Task: estimate the r²SCAN with the coupling to phonons result for ZrTi3N4 (R-3m).
Answer: Sommerfeld coefficient γ in r2SCAN 13.16 mJ/(mol K²)

Q: What does r²SCAN with the coupling to phonons give for Sc5Mo2C7 (Cmmm)?
A: The Sommerfeld coefficient γ in r2SCAN is 6.89 mJ/(mol K²).

Task: estimate the r²SCAN with the coupling to phonons result for Zr2BeAs (P2_1/m).
Answer: Sommerfeld coefficient γ in r2SCAN 5.72 mJ/(mol K²)

Q: What does r²SCAN with the coupling to phonons give for HfPt3 (Pmmn)?
A: The Sommerfeld coefficient γ in r2SCAN is 3.14 mJ/(mol K²).

Q: What does r²SCAN with the coupling to phonons give for La3ZnO (Imma)?
A: The Sommerfeld coefficient γ in r2SCAN is 12.82 mJ/(mol K²).

Q: What does r²SCAN with the coupling to phonons give for Pd5Si2 (C2/c)?
A: The Sommerfeld coefficient γ in r2SCAN is 7.14 mJ/(mol K²).

Q: What does r²SCAN with the coupling to phonons give for ZrPt6Ga (P4/mmm)?
A: The Sommerfeld coefficient γ in r2SCAN is 11.65 mJ/(mol K²).

Q: What does r²SCAN with the coupling to phonons give for ThNbC2 (R-3m)?
A: The Sommerfeld coefficient γ in r2SCAN is 6.18 mJ/(mol K²).